DFT (PBEsol) run on tetragonal SrPd₂InSn (100) (P4/nmm), 4.7 Å thick finished: work function = 3.20 eV
HSE06 hybrid DFT run on tetragonal FePt₂Zn (110) (P4/mmm), 7.8 Å thick finished: work function = 4.74 eV
DFT (PBEsol) run on LaRuGe3 (I4mm), (100) surface, 6.6 Å film finished: work function = 4.06 eV
PBEsol+SOC run on tetragonal Fe₅Al₄Si (110) (P4/mmm), 4.0 Å thick finished: work function = 4.53 eV
HSE06 hybrid DFT run on BaRuIrAs₂, (100)-oriented slab, approximately 8 Å thick finished: work function = 3.98 eV
r2SCAN meta-GGA run on orthorhombic CrIr₂ (001) (Cmcm), 6.4 Å thick finished: work function = 5.23 eV
HISS run on orthorhombic Mg₃RhGa₂ (010) (Immm), 8.8 Å thick finished: work function = 4.22 eV
SOGGA run on HfTi2Al4 (I4/mmm), (101) surface, 4.1 Å film finished: work function = 4.36 eV